First-principles data

Q: What does B3LYP-D4/C-PCM with no outer waters give for [Ru(NO₃)₂(OH)(H₂O)₃] in aqueous solution (octahedral, doublet, ligand bound by 2 O; ligand, in any protonation state: nitrate)?
A: The shortest bond length from Ru to the ligand's O is 2.035 Å, the longest bond length from Ru to the ligand's O is 2.108 Å, the bond length from Ru to hydroxide is 1.920 Å, the shortest bond length from Ru to water is 2.074 Å and the longest bond length from Ru to water is 2.108 Å.